Calculated properties

When an O atom (bonded to 2 In and 1 Zn; to 2 In and 2 Zn without the defect; 3.00 Å from the defect) at interstitial H (charge -1; as H on metal; nearest metals In at 1.7 Å, Ga at 2.9 Å, In at 2.9 Å, Ga at 3.4 Å and Ga at 3.5 Å) in amorphous InGaZnO4 of low density (5.53 g/cm³) is calculated with r2SCAN meta-GGA (remark: not checked against measurements; a learned potential made the glass; usually not the lowest form at this charge; includes a lasting rearrangement of the glass; without the cell's charged background, about 0.2 eV higher per unit of positive charge; with the core hole its sign may differ), the initial-state O 1s binding energy relative to the average for oxygen in the defect-free film is -0.59 eV and the defect-induced initial-state shift in the O 1s binding energy of the same atom is -0.42 eV.
When an adlayer of C6H6 on the Si-terminated (111) surface of C54 TiSi2 (1.82 nm² cell) is calculated with optB88-vdW//rev-vdW-DF2 (remark: not checked against measurements), the mean adsorption energy (per adsorbate, negative for favorable adsorption) at a surface density of 0.6 nm⁻² is -0.57 eV, the mean adsorption energy (per adsorbate, negative for favorable adsorption) at a surface density of 1.1 nm⁻² is -0.58 eV, the mean adsorption energy (per adsorbate, negative for favorable adsorption) at a surface density of 1.7 nm⁻² is -0.60 eV, the mean adsorption energy (per adsorbate, negative for favorable adsorption) at a surface density of 2.2 nm⁻² is -0.62 eV and the mean adsorption energy (per adsorbate, negative for favorable adsorption) at a surface density of 3.3 nm⁻² is -0.41 eV.
We ran r2SCAN+rVV10//rev-vdW-DF2 on pyrite-type platinum diphosphide (No. 205) (remark: not checked against measurements) and found that its ΔH_f(298 K) from Pt(s) and P(s, black), harmonic approximation is -0.794 eV atom⁻¹.
We ran ωB97X-D3(BJ) on the reactant complex of the gas-phase insertion TiF4 + SiF2 → Ti(SiF3)F3 (singlet) and found that its relative entropy at 298 K and 1 bar (vs. separated reactants) is -143.2 J/(mol K), its Ti–F distance for the extra bond between the two reactants is 2.11 Å, its Mayer bond order of the additional Ti–F bond between the two reactants is 0.31 and its total Hirshfeld charge of the reactant 1 fragment is 0.02 e.
When the reaction [C2H3O2]* + Ru(EtCp)(dmpd) → dmpd* + [C2H3O2]Ru(EtCp) (Ru(EtCp)(dmpd) = (2,4-dimethylpentadienyl)(ethylcyclopentadienyl)ruthenium) at a full inhibitor layer of acetic acid (bound by AcOH + OH* → C2H3O2* + H2O; 3.4 per nm²), less one molecule per cell, on a-SiO2 with an OH site density of 4.1 sites/nm² (1.45 nm² cell) is calculated with r2SCAN+rVV10 (remark: not checked against measurements; a higher saddle may lie on the way; from a constrained structure, not a true saddle; one patch of a glass that a learned potential made; the slab has a lower form), the energy of the transition state with respect to the separated reactants is 3.53 eV and the activation energy from the adsorbed state is 4.30 eV.
When acid hydrolysis of the Si–N bond in the silicon nitride cluster model Si(NH2)2F-N(SiH3)2 by H3O⁺ in aqueous solution (3 further explicit waters, etchant at 1 mol/L, associative path) is calculated with ωB97M-V/SMD//B3LYP-D4 (remark: this method missed its lab check), the ΔG(TS4) vs. separated reactants (Si-O formation, 25 °C) is -42.4 kJ mol⁻¹, the free energy ΔG of the fourth reaction intermediate referenced to infinitely separated reactants (adduct, 25 °C) is -56.2 kJ mol⁻¹, the ΔG‡ of TS5 measured from the separated reactants (3 H transfers, 25 °C) is -11.4 kJ mol⁻¹, the ΔG(INT5, adduct) at 25 °C relative to separated reactants is -62.8 kJ mol⁻¹, the ΔG(TS6, Si–N cleavage) vs. separated reactants at 25 °C is -49.7 kJ mol⁻¹ and the ΔG of the product complex vs. separated reactants (25 °C) is -94.8 kJ mol⁻¹.
When P→Al substitution (P in place of Al) at the Σ3 (112)[1-10] symmetric tilt GB in CsCl-structure NiAl (one solute atom per 0.80 nm²) is calculated with GGA-PBEsol (remark: not checked against measurements), the ΔW_sep per solute atom (Rice-Wang), solute at the most stable site of either fracture surface, negative for embrittlement is -1.11 eV.
When Sr-doped m-Hf0.5Zr0.5O2 (P21/c), 3.12 cat% Sr, with 1.56% compensating O vacancies (clamped to the polar phase's (001) plane at 0% biaxial strain, in its own lowest orientation, one quasi-random Zr16Hf15SrO63 cell) is calculated with r2SCAN+rVV10 (remark: not checked against measurements), the direction-averaged clamped-strain static permittivity is 18.6, the clamped out-of-plane static dielectric constant with the long axis normal to the film and the 2-fold axis in-plane is 15.8, the ε_∞ (mean) is 4.71, the lowest principal static κ at fixed strain is 15.4, the intermediate principal static dielectric constant (strain-clamped) is 20.0 and the maximum principal value of the clamped static dielectric tensor (constant strain) is 20.5.
When the reaction O-GaMe2* + H2O → O-GaMe(OH)* + CH4 (co-reactant's ligand exchange; following O-H* + GaMe3 → O-GaMe2* + CH4; the grafted Ga is bonded to one O and one OH of the surface) on hydroxylated bixbyite In2O3(111) with 3.4×10¹⁴ cm⁻² bridging OH groups (1.78 nm² cell) is calculated with r2SCAN+rVV10, the zero-point vibrational contribution to the activation energy out of the adsorbed precursor state is -0.05 eV, the ZPE correction to the transition state energy, referenced to the separated reactants is 0.07 eV, the ZPE(adsorbed state before reaction) − ZPE(separated reactants) is 0.13 eV and the ZPE(separated products) − ZPE(separated reactants) is -0.01 eV.
We ran r2SCAN+rVV10 on rutile-structured TiO2 ((111) film at -2% biaxial strain, space group C2/m, the ideal rutile cell's axes a ≤ b) (remark: not checked against measurements) and found that its unit cell parameter a is 4.517 Å, its cell length b is 4.517 Å, its lattice constant c is 2.958 Å, its volume per f.u. is 30.17 Å^3 and its maximum deviation of the cell angles from 90° is 1.3 deg.
When B-doped wurtzite AlN with B on 4.17% of cation sites (stress-free, one quasi-random Al46B2N48 cell) is calculated with r2SCAN+rVV10 (remark: this method missed its lab check), the high-frequency dielectric constant perpendicular to the c axis is 4.23 and the ion-clamped dielectric constant parallel to c is 4.42.
When the reaction SiH2I2 → SiHI2* + H* on clean Cu(111) surface (0.88 nm² cell) is calculated with rev-vdW-DF2//r2SCAN+rVV10 (remark: r2SCAN+rVV10 missed its lab check on barriers; the adsorbed molecule has a nearly broken bond), the activation energy from the adsorbed state is 1.25 eV.
We ran optB86b-vdW on a parallel bilayer of SnSe2 on ZrSe2 in AbC CaB stacking (sites lettered from the bottom, anions in capitals, strained to a common lattice) (remark: not checked against measurements) and found that its electrostatic potential jump from the vacuum below to the vacuum above is 128.2 mV.
When WF6 on clean Ir(111) (coverage 0.98 per nm², intact) is calculated with vdW-DF2 (remark: the same calculation in r2SCAN+rVV10 missed its lab check), the E_slab+ads − E_slab − E_ads,free is -0.36 eV.
We ran HSE06 hybrid DFT on an N atom (bonded to 3 Ga at 1.88 Å; 5.6 Å from the defect's centre; 0.8 Å into the Al0.25Ga0.75N from the interface at the N face (000-1) of Al0.25Ga0.75N) at an N vacancy (charge -1; 2.3 Å into the amorphous Si3N4 from the interface at the N face (000-1) of Al0.25Ga0.75N) in a stack of Si3N4 on the polar planes of Al0.25Ga0.75N (remark: one small model of the interface; includes a wider rearrangement of the stack; a bond of the stack has broken) and found that its ground-state N partial charge from intrinsic atomic orbitals is -0.93 e.
When the reaction Ru(EtCp)2 → C14H17Ru* + H* (by C-H scission, and then H2O leaves to the gas; Ru(EtCp)2 = bis(ethylcyclopentadienyl)ruthenium) at a full inhibitor layer of acetylacetone (enol) (bound by Hacac + OH* → C5H7O2* + H2O; 2.8 per nm²), less one molecule per cell, on Cu2O(100) slab with 5.6 bridge-bonded OH per nm² (native Cu oxide model) (1.43 nm² cell, gas at 10 Pa) is calculated with transition-state theory on r2SCAN+rVV10 (remark: not checked against measurements; with estimated vibrations), the log10 of the net rate per site in s⁻¹ at 150 °C, for this reaction in the absence of competing ones is -8.0, the log10 of the net rate per site in s⁻¹ at 250 °C, for this reaction in the absence of competing ones is -6.6 and the log10 of the net rate per site in s⁻¹ at 350 °C, for this reaction in the absence of competing ones is -5.7.